| Formula | Symmetry | System | Method | Work function [eV] |
|---|---|---|---|---|
| Zr3WRu2Si3 | Amm2 | (010) surface, 11.9 Å film | PBE | 3.92 |